First-principles data

According to derived from harmonic phonons (r2SCAN+U, with PBE+U's Born charges), rhombohedral KCrO2 in R-3m has a CV/V (r2SCAN+U, harmonic, T = 298 K) of 2.71 MJ/(m³·K).
At the derived from harmonic phonons (r2SCAN+U, with PBE+U's Born charges) level, alpha-BiFeO3 shows a CV/V (r2SCAN+U, harmonic, T = 298 K) of 2.72 MJ/(m³·K).